Simulation summary

crystal  space group  system  theory  remark  energy difference ΔE with respect to the Fm-3m ordered configuration [meV per atom]
CuPt6Cr  P4/mmm  P4/mmm atomic arrangement with 33% mixed pairs  r²SCAN  doubtful: it includes the strain energy of another functional's geometry  -12.46
NiHfSr2O6  P4/mmm  P4/mmm atomic arrangement with 33% mixed pairs  DFT-LDA  doubtful: it includes the strain energy of another functional's geometry  77.78
WLuBa2O6  P4/mmm  P4/mmm atomic arrangement with 33% mixed pairs  SevenNet-0 (machine-learned potential)  -  71.49
SnTiBa2O6  P4/mmm  P4/mmm atomic arrangement with 33% mixed pairs  SCAN+rVV10  -  11.62